Computed values

## Sr5Se4Te in I4/m
hybrid DFT (HSE06) results
calculated band gap: 2.93 eV

## tetragonal CrCo₈ in I4/mmm
PET-OMat-S (machine-learned potential) results
remark: without LO-TO splitting
highest zone-center phonon: 239 cm-1

## triclinic Nb₂N₂SO in P1̄
DFT (r2SCAN) results
energy of mixing from NbNO and NbNS in the P21/c structure: 55.16 meV/atom

## orthorhombic Mn₃Co in Pmmm
DFT (PBEsol) results
remark: doubtful; without LO-TO splitting
highest zone-center phonon: 258 cm-1

## monoclinic Sc₄InGaN₆ in C2/m
PET-OMat-S (machine-learned potential) results
volume: 11.5 Å³/atom

## monoclinic Li₂Mg₂AlGaO₆ in C2
DD-r²SCANH results
calculated smallest direct gap: 7.921 eV

## tetragonal CuHg₂GaS₄ in I4̄2m
BLYP results
lowest optical phonon at the zone centre (negative if imaginary): 43.80 cm⁻¹

## LaPdPt4 in Cmmm
MACE-MPA-0 (machine-learned potential) results
lowest optical phonon at the zone centre (negative if imaginary): 38.18 cm⁻¹

## rhombohedral CaYAsS in R3m
PET-OMat-S (machine-learned potential) results
volume: 24.4 Å³/atom

## monoclinic In₂SSeTe in Cm
DFT (PBEsol) results
remark: doubtful: the gap is so narrow that the bands may be inverted
electron effective mass: 0.09 m_e

## tetragonal MnPbSeTe in P4mm
hybrid DFT (HSE06) results
remark: not the ground state; doubtful
calculated band gap: 0.26 eV

## trigonal TlSnSe₃ in P3̄1m
PBEsol+D3(BJ) results
density of states within about 0.2 eV of the Fermi level: 0.172 states/eV per atom

## monoclinic LaAuSO₂ in P2₁
DFT (PBEsol) results
electron effective mass: 0.90 m_e

## SrCa3O4 in Pm-3m
r²SCAN+D3(BJ)-ATM results
lowest optical phonon at the zone centre (negative if imaginary): 152.6 cm⁻¹
mean electronic relative permittivity: 3.532
long-wavelength refractive index (mean over directions): 1.879
birefringence (extraordinary less ordinary index): 0.000

## hexagonal Zr₃IrZnNiAl₃ in P6̄
TPSS results
density of states within about 0.2 eV of the Fermi level: 0.403 states/eV per atom

## tetragonal LiCaBN₂ in I4̄m2
PBE0 results
calculated smallest direct gap: 4.605 eV